Computed values

crystal, symmetry, system, functional, result
AlN, -, "(Y_Al + Be_Al) complex, defect charge 0, electron spin 1/2, point symmetry ~C1", DD-PBE0 on HSE06 geometries, summed spin population Σρ(Al) 0.01 electrons; summed spin population Σρ(Be) -0.01 electrons; summed spin population Σρ(N) 0.94 electrons; summed spin population Σρ(Y) 0.06 electrons
corundum (Al2O3), -, "(Si_Al + C_O) complex, defect charge 0, electron spin 1/2, point symmetry ~C1", r²SCAN on HSE06 geometries, summed spin population Σρ(Al) 0.07 electrons; summed spin population Σρ(C) 0.74 electrons; summed spin population Σρ(O) 0.18 electrons; summed spin population Σρ(Si) 0.01 electrons
ordered Hf0.5Zr0.5O2, Pc, "(N_O + Al_Hf) complex, polar orthorhombic phase, alternating Hf/Zr (001) layers, charge state +3, S = 1/2, O site coordinated by 2 Hf and 1 Zr (average distance 2.11 Å), approximately C1 symmetry", PBEsol on HSE06 geometries, summed spin population Σρ(Al) 0.02 electrons; summed spin population Σρ(Hf) 0.01 electrons; summed spin population Σρ(N) 0.52 electrons; summed spin population Σρ(O) 0.43 electrons; summed spin population Σρ(Zr) 0.03 electrons